DFT results

When inward diffusion of F at the Si-terminated tetragonal MoSi2(112) surface (the most weakly bound atom of an adsorbed layer of 4.8 F atoms/nm² (4 per cell), with the others left on the surface, from its most stable site up to 2.15 Å deep to that 2.15 to 4.3 Å deep) is calculated with rev-vdW-DF2 (remark: not checked against measurements; a host atom moved far off its site; not the effective barrier, as the route passes a lower minimum that would trap the atom), the transition-state energy relative to the initial state, excluding zero-point energy is 3.02 eV.
We ran r2SCAN+rVV10 on rescaled rev-vdW-DF2 geometries on diffusion of subsurface F toward the Ir(111) surface (1.7 F atoms/nm², from the most stable site 2.15–4.3 Å below the surface to the most stable surface site) (remark: not checked against measurements; the saddle leads to a state with a displaced host atom; not the effective barrier, as the route passes a lower minimum that would trap the atom) and found that its transition-state energy relative to the initial state, excluding zero-point energy is 0.38 eV.
We ran RPBE on rescaled rev-vdW-DF2 geometries on inward N diffusion at Ru(101̄1) (3 N adatoms per cell (4.5 per nm²), the least tightly bound one going from its lowest-energy absorbed state up to 2.15 Å deep to the lowest-energy one 2.15–4.3 Å deep, the rest staying on the surface) (remark: not checked against measurements; not the effective barrier, as the route passes a lower minimum that would trap the atom) and found that its transition-state energy relative to the initial state, excluding zero-point energy is 1.81 eV.
When inward migration of fluorine at the Ni/Si-terminated (111) surface of NiSi (axes b < a < c, the most weakly bound atom of an adsorbed layer of 10.4 F atoms/nm² (8 per cell), with the others left on the surface, from its most stable site up to 2.15 Å deep to that 2.15 to 4.3 Å deep) is calculated with rev-vdW-DF2 (remark: not checked against measurements; metastable, as a structure with another adatom moved lies lower; the saddle leads to a state with a displaced host atom; not the effective barrier, as the route passes a lower minimum that would trap the atom), the transition-state energy relative to the initial state, excluding zero-point energy is 0.23 eV.
When inward diffusion of O at the Si-terminated Mo3Si(110) surface (the most weakly bound atom of an adsorbed layer of 4.4 O atoms/nm² (3 per cell), with the others left on the surface, from its most stable site up to 2.15 Å deep to that 2.15 to 4.3 Å deep) is calculated with r2SCAN+rVV10 on rescaled rev-vdW-DF2 geometries (remark: not checked against measurements; a host atom moved far off its site; not the effective barrier, as the route passes a lower minimum that would trap the atom), the transition-state energy relative to the initial state, excluding zero-point energy is 2.10 eV.
When F diffusion toward the bulk at the Si-terminated TaSi₂(101̄2) surface (10 F adatoms per cell (9.8 per nm²), the least tightly bound one going from its lowest-energy absorbed state up to 2.15 Å deep to the lowest-energy one 2.15–4.3 Å deep, the rest staying on the surface) is calculated with BEEF-vdW on rescaled rev-vdW-DF2 geometries (remark: not checked against measurements; the layer reconstructs the surface, and other reconstructions may be lower; metastable, as a structure with a displaced host atom lies over 1 eV lower; the saddle leads to a state with a displaced host atom; not the effective barrier, as the route passes a lower minimum that would trap the atom), the transition-state energy relative to the initial state, excluding zero-point energy is 0.99 eV.
When outward hopping of B atoms at the CoSi(100) surface with Co/Si termination (boron at 1.3 atoms per nm², moving from its lowest energy minimum at depths of 2.15 to 4.3 Å to its lowest at depths up to 2.15 Å) is calculated with r2SCAN+rVV10 on rescaled rev-vdW-DF2 geometries (remark: not checked against measurements; the slab may have a lower magnetic state; metastable, as a structure with a displaced host atom lies lower; the saddle leads to a state with a displaced host atom; not the effective barrier, as the route passes a lower minimum that would trap the atom), the transition-state energy relative to the initial state, excluding zero-point energy is 0.11 eV.
We ran rev-vdW-DF2 on S out-diffusion at the (0001) face of ferromagnetic cobalt (2.1 S atoms/nm², from the most stable site 2.15–4.3 Å below the surface to the most stable surface site) (remark: not checked against measurements; metastable, as a structure with a displaced host atom lies lower; the saddle leads to a state with a displaced host atom; not the effective barrier, as the route passes a lower minimum that would trap the atom) and found that its transition-state energy relative to the initial state, excluding zero-point energy is 0.29 eV.
When S diffusion toward the bulk at the Si-terminated PtSi(011) surface (lattice setting b < a < c, 1.3 × 10¹⁴ S atoms/cm², initial state the most stable site at depth ≤ 2.37 Å, final state the most stable site at depth 2.37–4.73 Å) is calculated with BEEF-vdW on rescaled rev-vdW-DF2 geometries (remark: not checked against measurements; a host atom moved far off its site; metastable, as a structure with a displaced host atom lies lower; the saddle leads to a state with a displaced host atom; not the effective barrier, as the route passes a lower minimum that would trap the atom), the transition-state energy relative to the initial state, excluding zero-point energy is 0.92 eV.
We ran r2SCAN+rVV10 on rescaled rev-vdW-DF2 geometries on O out-diffusion at the (111) face of ferromagnetic nickel (initial state: most stable site 2.15–4.3 Å deep, final state: most stable subsurface site down to 2.15 Å, moving atom: the most weakly adsorbed of 2 O per cell (4.2 nm⁻²), others remain adsorbed) (remark: not checked against measurements; not the effective barrier, as the route passes a lower minimum that would trap the atom) and found that its transition-state energy relative to the initial state, excluding zero-point energy is 1.03 eV.
When diffusion of subsurface O toward the Pt(111) surface (initial state: most stable site 2.15–4.3 Å deep, final state: most stable subsurface site down to 2.15 Å, moving atom: the most weakly adsorbed of 5 O per cell (10.6 nm⁻²), others remain adsorbed) is calculated with BEEF-vdW on rescaled rev-vdW-DF2 geometries (remark: not checked against measurements; the layer reconstructs the surface, and other reconstructions may be lower; a whole plane shifted sideways, so it may depend on the slab's size; metastable, as a structure with a displaced host atom lies lower; the saddle leads to a state with a displaced host atom; not the effective barrier, as the route passes a lower minimum that would trap the atom), the transition-state energy relative to the initial state, excluding zero-point energy is 0.16 eV.
We ran r2SCAN+rVV10 on rescaled rev-vdW-DF2 geometries on outward hopping of H atoms at the IrAl(110) surface with Al/Ir termination (H_sub → H_ads between lowest-energy sites, starting depth ≤ 2.15 Å, weakest-bound of 5 adatoms per cell (9.8 nm⁻²), the rest coadsorbed) (remark: not checked against measurements; the saddle leads to a state with another adatom moved; not the effective barrier, as the route passes a lower minimum that would trap the atom) and found that its transition-state energy relative to the initial state, excluding zero-point energy is 0.12 eV.
When outward diffusion of O at the Al-terminated Al3Ta(110) surface (the most weakly bound atom of an adsorbed layer of 4.3 O atoms/nm² (3 per cell), with the others left on the surface, from its most stable site 2.15 to 5 Å deep to that up to 2.15 Å deep) is calculated with r2SCAN+rVV10 on rescaled rev-vdW-DF2 geometries (remark: not checked against measurements; not the effective barrier, as the route passes a lower minimum that would trap the atom), the transition-state energy relative to the initial state, excluding zero-point energy is 0.39 eV.
We ran BEEF-vdW on rescaled rev-vdW-DF2 geometries on diffusion of subsurface S toward the W(100) surface (1.2 S atoms/nm², from the most stable site 2.15–4.3 Å below the surface to the most stable surface site) (remark: not checked against measurements; a host atom moved far off its site; the saddle leads to a state with a displaced host atom; not the effective barrier, as the route passes a lower minimum that would trap the atom) and found that its transition-state energy relative to the initial state, excluding zero-point energy is 0.46 eV.
We ran r2SCAN+rVV10 on rescaled rev-vdW-DF2 geometries on outward hopping of F at the Sc termination of ScSi(010) (axis convention c < a < b, Γ_F = 5.2 nm⁻² (3 atoms per cell), only the most weakly bound adatom moves, most stable site 2.15–4.3 Å deep → most stable site 0–2.15 Å deep) (remark: not checked against measurements; not the effective barrier, as the route passes a lower minimum that would trap the atom) and found that its transition-state energy relative to the initial state, excluding zero-point energy is 1.99 eV.